Relaxed structures from a DFT study of Cu on Ga's site at the Ga core of the perfect 60° dislocation in GaAs (F-43m)

They can include metastable forms and reference structures, such as a clean host or a free molecule. Learned potentials proposed many of the starting structures, and made any amorphous part.

The defect in the dipole's cell (As288CuGa287, charge +2), relaxed in r2SCAN:
576
Lattice="18.9511 -19.7375 -0.8986 22.6495 19.7375 0.508 0 0 16.0337" pbc="T T T"
As 24.885 -0.425 -0.209
Ga 27.154 0.437 -0.178
As 23.024 -3.704 0.006
Ga 18.345 -2.872 -0.01
Ga 25.336 -2.867 0.019
Ga 23.189 -6.169 0.137
As 16.099 -3.741 0.081
As 20.632 -16.862 0.217
Ga 23.016 -16.027 0.21
As 23.184 -13.561 0.239
As 25.602 -10.283 0.23
Ga 20.933 -9.448 0.222
As 20.879 -6.985 0.159
As 27.945 -6.944 0.203
Ga 16.275 -6.182 0.22
As 30.283 -3.502 0.188
Ga 16.127 -16.016 0.279
As 16.274 -13.565 0.335
Ga 25.55 -12.772 0.253
Ga 18.583 -12.732 0.27
As 18.626 -10.276 0.27
Ga 27.949 -9.457 0.269
Ga 30.283 -6.039 0.267
Ga 14.077 -9.463 0.388
As 14.015 -7.042 0.39
Ga 11.64 -3.006 0.413
As 11.133 -0.633 0.382
As 11.791 -10.267 0.517
Ga 32.751 -2.831 0.499
Ga 9.473 -6.36 0.624
As 7.16 -7.042 0.73
As 40.388 -0.438 0.676
Ga 35.883 0.513 0.738
As 9.466 -3.979 0.752
As 33.292 -0.365 0.765
Ga 5.16 -2.854 0.882
Cu 30.82 0.695 0.908
As 36.446 2.912 0.856
Ga 32.115 4.036 0.97
Ga 34.455 7.069 0.963
As 5.695 -0.439 1.076
Ga 8.122 0.336 1.07
Ga 1.171 0.441 1.054
As 8.817 2.743 1.14
As 30.01 2.949 1.122
As 32.138 6.411 1.063
Ga 29.814 10.288 1.169
Ga 11.358 3.449 1.267
As 11.315 5.996 1.251
Ga 13.653 6.913 1.327
Ga 27.58 7.066 1.252
As 13.656 9.431 1.275
As 27.527 9.49 1.266
Ga 15.999 10.261 1.349
Ga 25.327 13.585 1.344
Ga 25.497 3.723 1.403
As 18.412 6.147 1.409
As 25.33 6.174 1.353
Ga 20.72 6.975 1.405
As 20.67 9.439 1.378
Ga 22.975 10.274 1.353
As 23.024 12.734 1.384
As 16.054 12.751 1.356
Ga 18.412 13.548 1.4
As 25.494 16.039 1.427
As 14.451 -0.533 1.547
As 16.263 2.834 1.464
As 23.247 2.852 1.51
Ga 18.57 3.682 1.495
As 18.597 16.018 1.466
Ga 20.972 16.857 1.472
As 28.696 -0.266 1.723
Ga 16.688 0.389 1.668
Ga 23.669 0.409 1.743
As 21.395 -0.435 1.753
As 19.525 -3.707 2.017
Ga 21.81 -2.878 1.98
As 26.613 -3.656 2.057
Ga 14.932 -2.917 2.066
Ga 28.93 -2.704 2.099
Ga 19.529 -16.02 2.227
Ga 22.039 -12.733 2.243
As 22.094 -10.266 2.23
Ga 24.426 -9.453 2.224
As 17.425 -7.002 2.226
As 24.393 -6.976 2.157
Ga 19.708 -6.163 2.155
Ga 26.722 -6.135 2.182
As 17.186 -16.882 2.27
As 19.706 -13.561 2.268
As 29.115 -10.33 2.293
Ga 17.49 -9.449 2.278
As 31.467 -6.911 2.306
Ga 15.186 -12.712 2.354
As 15.202 -10.279 2.38
Ga 12.871 -6.254 2.412
As 12.744 -3.842 2.398
Ga 10.639 -9.513 2.545
Ga 33.838 -6.138 2.454
As 33.972 -3.645 2.503
As 10.612 -7.115 2.603
Ga 36.405 -2.876 2.568
As 36.903 -0.435 2.709
Ga 39.314 0.426 2.685
Ga 6.069 -6.203 2.758
Ga 8.454 -3.086 2.797
Ga 32.653 0.864 2.78
As 6.152 -3.773 2.863
Ga 35.465 3.825 2.888
As 33.136 3.203 2.988
As 35.538 6.242 2.957
As 9.04 -0.721 3.098
As 2.249 -0.417 3.051
Ga 4.632 0.437 3.078
As 5.195 2.862 3.111
Ga 7.648 3.619 3.139
Ga 28.848 3.8 3.104
Ga 30.989 7.123 3.096
As 7.756 6.108 3.163
As 28.744 6.236 3.208
Ga 10.138 6.882 3.235
As 30.963 9.524 3.154
As 12.672 2.706 3.311
As 24.116 9.448 3.349
Ga 12.486 10.301 3.259
Ga 26.396 10.302 3.282
As 26.423 12.74 3.333
Ga 13.15 0.242 3.432
As 26.652 2.884 3.404
Ga 14.996 3.633 3.425
As 14.883 6.116 3.356
As 21.893 6.153 3.413
Ga 17.211 6.96 3.399
Ga 24.176 6.994 3.358
As 17.179 9.438 3.363
Ga 19.507 10.257 3.382
As 19.565 12.725 3.401
Ga 21.893 13.559 3.397
Ga 24.418 16.886 3.444
As 19.785 2.855 3.523
Ga 22.067 3.695 3.491
As 22.082 16.02 3.465
Ga 27.247 0.472 3.591
As 17.913 -0.44 3.718
As 24.958 -0.415 3.744
Ga 20.183 0.408 3.712
As 23.029 -3.698 4.014
Ga 18.343 -2.873 3.998
Ga 25.342 -2.863 4.01
Ga 23.192 -6.165 4.144
As 16.098 -3.743 4.089
As 20.633 -16.862 4.224
Ga 23.017 -16.025 4.217
As 23.186 -13.559 4.247
As 25.606 -10.279 4.238
Ga 20.933 -9.447 4.231
As 20.881 -6.984 4.168
As 27.955 -6.932 4.211
Ga 16.272 -6.184 4.229
As 30.31 -3.465 4.176
Ga 16.115 -16.027 4.284
As 16.273 -13.573 4.344
Ga 25.552 -12.768 4.261
Ga 18.58 -12.735 4.279
As 18.626 -10.278 4.278
Ga 27.953 -9.448 4.277
Ga 30.294 -6.009 4.277
Ga 14.072 -9.468 4.399
As 14.012 -7.046 4.4
Ga 11.64 -3.006 4.422
As 11.133 -0.634 4.391
As 11.785 -10.273 4.53
Ga 32.801 -2.762 4.491
Ga 9.472 -6.362 4.633
As 7.158 -7.044 4.739
As 40.393 -0.438 4.677
Ga 35.848 0.468 4.717
As 9.465 -3.98 4.761
As 33.377 -0.304 4.752
Ga 5.159 -2.854 4.891
As 36.445 2.877 4.862
Ga 34.443 7.062 4.986
As 5.693 -0.438 5.085
Ga 8.121 0.336 5.079
Ga 1.172 0.441 5.059
As 8.817 2.744 5.149
Ga 32.118 3.999 5.073
As 32.129 6.383 5.086
As 29.908 3.097 5.17
Ga 27.587 7.044 5.223
Ga 29.812 10.286 5.177
Ga 11.359 3.45 5.276
As 11.315 5.997 5.26
Ga 13.654 6.914 5.337
As 13.657 9.433 5.284
As 27.53 9.473 5.259
Ga 25.49 3.718 5.4
As 18.413 6.148 5.418
As 25.332 6.168 5.354
Ga 20.72 6.975 5.412
As 20.671 9.439 5.386
Ga 15.999 10.263 5.358
Ga 22.975 10.274 5.36
As 23.023 12.734 5.392
As 16.055 12.754 5.363
Ga 18.412 13.552 5.405
Ga 25.326 13.585 5.353
As 25.493 16.04 5.436
As 16.264 2.834 5.472
As 23.243 2.851 5.506
Ga 18.571 3.682 5.501
As 18.595 16.022 5.466
Ga 20.972 16.858 5.476
As 14.451 -0.533 5.555
As 21.414 -0.434 5.741
Ga 16.688 0.389 5.675
Ga 23.694 0.412 5.7
As 28.303 -0.377 5.764
As 19.525 -3.708 6.024
Ga 21.809 -2.878 5.985
As 26.614 -3.663 6.063
Ga 14.932 -2.917 6.074
Ga 28.963 -2.781 6.125
Ga 30.26 0.909 6.138
Ga 19.526 -16.021 6.234
As 22.094 -10.267 6.238
Ga 24.426 -9.454 6.232
As 17.425 -7.004 6.234
As 24.392 -6.978 6.166
Ga 19.707 -6.164 6.162
Ga 26.721 -6.141 6.19
As 17.187 -16.884 6.274
As 19.707 -13.562 6.276
Ga 22.038 -12.733 6.251
As 29.117 -10.326 6.301
Ga 17.488 -9.451 6.286
As 31.472 -6.9 6.313
Ga 15.183 -12.718 6.362
As 15.202 -10.284 6.389
Ga 12.871 -6.254 6.42
As 12.744 -3.842 6.407
Ga 33.842 -6.123 6.458
As 33.986 -3.629 6.502
Ga 10.638 -9.509 6.556
As 10.612 -7.112 6.612
Ga 36.419 -2.867 6.576
As 36.923 -0.43 6.697
Ga 39.315 0.423 6.685
Ga 6.068 -6.204 6.766
Ga 8.454 -3.086 6.805
As 6.151 -3.773 6.872
Ga 32.545 0.75 6.867
Ga 35.464 3.805 6.891
As 33.179 3.096 7.017
As 35.541 6.225 6.965
As 9.039 -0.721 7.106
As 2.244 -0.415 7.061
Ga 4.628 0.439 7.086
As 5.195 2.863 7.119
Ga 7.647 3.621 7.147
Ga 30.993 7.13 7.113
Ga 28.767 3.91 7.178
As 7.757 6.11 7.171
As 28.719 6.315 7.237
Ga 10.139 6.885 7.243
As 30.963 9.529 7.164
As 12.673 2.707 7.319
Ga 12.487 10.308 7.267
Ga 26.4 10.29 7.282
As 26.424 12.732 7.338
Ga 13.151 0.242 7.44
As 26.611 2.901 7.432
Ga 14.999 3.634 7.433
As 14.884 6.117 7.364
As 21.896 6.151 7.419
Ga 17.212 6.961 7.408
Ga 24.178 6.993 7.363
As 17.18 9.44 7.372
As 24.117 9.446 7.355
Ga 19.508 10.26 7.39
As 19.563 12.729 7.409
Ga 21.892 13.561 7.404
As 19.787 2.854 7.528
Ga 22.068 3.693 7.497
As 22.079 16.023 7.473
Ga 24.415 16.887 7.452
As 17.921 -0.44 7.72
Ga 20.194 0.408 7.708
Ga 27.061 0.48 7.71
As 24.838 -0.441 7.778
As 23.021 -3.709 8.021
Ga 18.343 -2.874 8.005
Ga 25.333 -2.877 8.021
As 16.099 -3.744 8.097
As 20.632 -16.862 8.231
Ga 23.016 -16.026 8.225
As 25.606 -10.278 8.246
Ga 20.931 -9.45 8.239
As 20.877 -6.989 8.176
As 27.958 -6.93 8.22
Ga 16.272 -6.185 8.237
Ga 23.187 -6.173 8.153
As 30.335 -3.452 8.204
Ga 16.118 -16.031 8.292
As 23.186 -13.559 8.255
Ga 25.552 -12.768 8.269
Ga 18.58 -12.737 8.287
As 18.625 -10.28 8.286
Ga 27.955 -9.447 8.286
Ga 30.3 -6.007 8.288
As 16.275 -13.577 8.351
Ga 14.071 -9.471 8.406
As 14.013 -7.048 8.407
Ga 11.64 -3.005 8.43
As 11.133 -0.632 8.4
As 11.786 -10.278 8.536
Ga 32.858 -2.753 8.514
Ga 9.471 -6.36 8.642
As 7.158 -7.042 8.748
As 40.385 -0.434 8.689
Ga 35.895 0.444 8.729
As 9.466 -3.978 8.77
As 33.504 -0.333 8.786
Ga 5.157 -2.853 8.898
As 36.459 2.867 8.868
Ga 32.134 3.98 9.045
Ga 34.443 7.054 8.988
As 5.689 -0.437 9.094
Ga 8.119 0.337 9.087
Ga 1.165 0.441 9.069
As 32.131 6.368 9.091
As 8.816 2.744 9.157
As 29.898 3.125 9.174
Ga 29.812 10.288 9.189
Ga 11.359 3.45 9.284
As 11.316 5.998 9.268
Ga 13.655 6.915 9.344
Ga 27.569 7.071 9.264
As 13.658 9.435 9.291
As 27.523 9.493 9.28
Ga 25.466 3.732 9.433
As 18.416 6.147 9.425
As 25.322 6.179 9.372
Ga 20.723 6.975 9.42
As 20.671 9.44 9.394
Ga 15.999 10.269 9.365
Ga 22.977 10.273 9.368
As 23.022 12.734 9.4
As 16.054 12.762 9.37
Ga 18.413 13.557 9.416
Ga 25.326 13.583 9.357
As 25.491 16.039 9.442
As 16.268 2.833 9.48
As 23.227 2.853 9.526
Ga 18.576 3.681 9.511
As 18.597 16.026 9.479
Ga 20.971 16.862 9.487
As 14.457 -0.532 9.562
Ga 16.697 0.389 9.681
Ga 23.64 0.413 9.745
As 21.378 -0.441 9.764
As 28.277 -0.368 9.779
As 19.522 -3.712 10.033
Ga 21.805 -2.883 9.995
As 26.605 -3.665 10.075
Ga 14.933 -2.916 10.082
Ga 28.947 -2.779 10.129
Ga 30.257 0.909 10.062
Ga 19.53 -16.022 10.243
As 22.093 -10.268 10.246
Ga 24.425 -9.456 10.24
As 17.422 -7.006 10.242
As 24.39 -6.98 10.174
Ga 19.704 -6.168 10.171
Ga 26.719 -6.145 10.199
As 17.194 -16.884 10.283
As 19.708 -13.563 10.284
Ga 22.039 -12.733 10.259
As 29.117 -10.328 10.31
Ga 17.486 -9.454 10.294
As 31.473 -6.902 10.323
Ga 15.181 -12.721 10.367
As 15.201 -10.287 10.396
Ga 12.872 -6.253 10.427
As 12.745 -3.841 10.415
Ga 33.844 -6.13 10.475
As 33.994 -3.639 10.533
Ga 10.639 -9.51 10.561
As 10.613 -7.113 10.619
Ga 36.424 -2.867 10.596
As 36.931 -0.432 10.734
Ga 39.317 0.422 10.711
Ga 6.068 -6.199 10.773
Ga 8.454 -3.085 10.813
Ga 32.538 0.735 10.808
As 6.151 -3.769 10.879
Ga 35.459 3.798 10.885
As 33.174 3.083 11.008
As 35.54 6.219 10.969
As 9.04 -0.719 11.114
As 2.239 -0.415 11.071
Ga 4.625 0.438 11.096
As 5.192 2.863 11.128
Ga 30.996 7.123 11.117
Ga 7.646 3.62 11.155
Ga 28.772 3.896 11.211
As 7.756 6.109 11.179
As 30.964 9.524 11.17
As 12.674 2.707 11.327
As 28.723 6.306 11.255
Ga 10.139 6.883 11.251
Ga 12.487 10.305 11.274
Ga 26.393 10.304 11.299
As 26.422 12.742 11.349
Ga 13.154 0.243 11.446
Ga 14.999 3.633 11.44
As 14.885 6.116 11.371
As 21.892 6.153 11.433
Ga 17.213 6.961 11.415
Ga 24.174 6.995 11.384
As 17.18 9.441 11.378
As 24.115 9.449 11.368
Ga 19.508 10.261 11.398
As 19.563 12.731 11.419
Ga 21.892 13.562 11.414
As 19.787 2.854 11.545
As 26.609 2.906 11.451
Ga 22.068 3.695 11.522
As 22.077 16.025 11.485
Ga 24.414 16.887 11.462
As 17.915 -0.44 11.737
Ga 20.186 0.409 11.735
Ga 27.062 0.491 11.741
As 24.839 -0.438 11.794
As 23.019 -3.709 12.031
Ga 18.343 -2.874 12.015
Ga 25.329 -2.876 12.036
As 16.099 -3.744 12.105
As 20.631 -16.862 12.243
Ga 23.015 -16.026 12.236
Ga 20.931 -9.451 12.247
As 20.876 -6.989 12.184
As 27.953 -6.934 12.228
Ga 16.272 -6.185 12.245
Ga 23.186 -6.173 12.162
As 30.319 -3.462 12.208
Ga 16.121 -16.03 12.296
As 23.185 -13.56 12.264
Ga 25.552 -12.77 12.278
Ga 18.58 -12.737 12.294
As 18.625 -10.28 12.294
As 25.605 -10.28 12.255
Ga 27.953 -9.452 12.295
Ga 30.294 -6.016 12.295
As 16.275 -13.576 12.358
Ga 14.071 -9.47 12.413
As 14.013 -7.047 12.415
Ga 11.641 -3.004 12.437
As 11.135 -0.631 12.405
As 11.786 -10.277 12.542
Ga 32.825 -2.764 12.528
Ga 9.473 -6.359 12.648
As 40.383 -0.435 12.712
Ga 35.851 0.455 12.741
As 7.159 -7.038 12.753
As 9.467 -3.977 12.777
As 33.421 -0.321 12.791
Ga 5.159 -2.853 12.907
As 36.46 2.869 12.867
Ga 32.139 3.972 13.034
Ga 34.442 7.056 12.989
As 5.692 -0.437 13.101
Ga 8.121 0.337 13.095
Ga 1.166 0.441 13.086
As 32.132 6.362 13.096
As 8.816 2.744 13.165
As 29.912 3.107 13.203
Ga 29.812 10.294 13.191
Ga 11.359 3.449 13.292
As 11.316 5.996 13.276
Ga 27.57 7.073 13.274
As 13.658 9.431 13.298
As 27.524 9.496 13.288
As 18.413 6.148 13.435
As 25.326 6.174 13.386
Ga 13.655 6.912 13.351
Ga 20.72 6.975 13.432
As 20.67 9.44 13.403
Ga 16 10.262 13.375
Ga 22.975 10.276 13.379
As 23.022 12.736 13.409
As 16.056 12.753 13.383
Ga 18.413 13.554 13.428
Ga 25.326 13.586 13.37
As 16.265 2.834 13.49
As 23.245 2.855 13.545
Ga 18.572 3.682 13.521
Ga 25.494 3.724 13.476
As 18.593 16.025 13.5
As 25.492 16.041 13.452
Ga 20.969 16.86 13.502
As 14.452 -0.532 13.572
Ga 16.69 0.389 13.693
As 21.397 -0.434 13.782
As 28.261 -0.375 13.801
Ga 23.669 0.416 13.775
As 19.524 -3.708 14.042
Ga 21.808 -2.878 14.007
As 26.602 -3.666 14.085
Ga 14.933 -2.916 14.091
Ga 28.946 -2.783 14.138
Ga 24.424 -9.457 14.249
As 24.388 -6.981 14.183
Ga 19.707 -6.164 14.179
Ga 26.716 -6.146 14.207
As 17.182 -16.881 14.296
Ga 19.526 -16.021 14.254
As 19.705 -13.562 14.293
Ga 22.038 -12.734 14.268
As 22.092 -10.268 14.255
As 29.115 -10.331 14.318
Ga 17.49 -9.45 14.302
As 17.425 -7.002 14.251
As 31.469 -6.913 14.329
Ga 30.176 0.941 14.259
Ga 15.188 -12.713 14.373
As 15.204 -10.28 14.404
Ga 12.873 -6.251 14.435
As 12.745 -3.84 14.423
Ga 33.838 -6.138 14.481
As 33.973 -3.645 14.542
Ga 10.642 -9.506 14.568
As 10.614 -7.109 14.627
Ga 36.403 -2.873 14.611
As 36.883 -0.428 14.747
Ga 39.301 0.427 14.726
Ga 6.069 -6.203 14.783
Ga 8.455 -3.086 14.821
Ga 32.548 0.795 14.824
As 6.152 -3.772 14.887
Ga 35.481 3.818 14.877
As 33.196 3.122 15.013
As 35.545 6.234 14.973
As 9.04 -0.721 15.122
As 2.248 -0.416 15.08
Ga 4.631 0.438 15.105
As 5.195 2.862 15.136
Ga 30.994 7.141 15.113
Ga 7.647 3.619 15.164
As 7.756 6.108 15.188
As 30.965 9.539 15.172
As 12.672 2.706 15.336
Ga 28.838 3.91 15.269
As 28.726 6.317 15.261
Ga 10.138 6.881 15.259
Ga 12.487 10.298 15.281
Ga 26.397 10.3 15.31
Ga 14.996 3.633 15.45
As 14.883 6.116 15.38
As 21.894 6.153 15.441
Ga 17.211 6.959 15.425
Ga 24.175 6.999 15.391
As 17.18 9.437 15.388
As 24.115 9.451 15.376
Ga 19.507 10.257 15.407
As 19.565 12.726 15.428
As 26.423 12.739 15.358
Ga 21.893 13.559 15.423
Ga 13.151 0.242 15.456
As 26.669 2.875 15.467
Ga 22.067 3.694 15.53
As 22.082 16.021 15.493
Ga 24.417 16.886 15.471
As 19.785 2.855 15.552
As 17.915 -0.438 15.745
Ga 20.186 0.41 15.743
